Computed values

[PBEsol] Mg2Pd3Sb (space group P-3m1), -2.4% biaxial strain parallel to (0001): atomic volume = 15.9 A^3/atom